First-principles data

## HfMn2P2 (I4/mmm, #139)
HSEsol results
mean density of states in a window of roughly ±0.2 eV centred on EF: 0.388 states/eV per atom
Hill shear modulus: 130.4 GPa
Hill-averaged Young's modulus: 332.6 GPa
elastic tensor component C11: 428.9 GPa
elastic tensor component C12: 153.3 GPa
elastic tensor component C13: 161.1 GPa

## Fe2GaTi (P4/mmm, #123)
BEEF-vdW results
mean density of states in a window of roughly ±0.2 eV centred on EF: 0.922 states/eV per atom
average electron speed at the Fermi level: 2.175 10⁵ m/s
spin polarization near the Fermi level: -63.30 %
largest single-site spin moment (m_max): 0.533 Bohr magnetons
magnetocrystalline anisotropy K per atom (K > 0 for an easy axis): -0.001 meV/atom
magnetocrystalline anisotropy energy density (positive for an easy axis): -0.015 MJ/m³

## PSb2Y3 (P-3m1, #164), biaxially strained by +1.5% in the (0001) plane
LAK results
mean density of states in a window of roughly ±0.2 eV centred on EF: 0.116 states/eV per atom

## NiLi2CuO4 (P2/m)
PBEsol+SOC results
mean density of states in a window of roughly ±0.2 eV centred on EF: 0.452 states/eV per atom
largest single-site spin moment (m_max): 0.802 Bohr magnetons
largest absolute orbital contribution to an atom's magnetic moment: 0.066 Bohr magnetons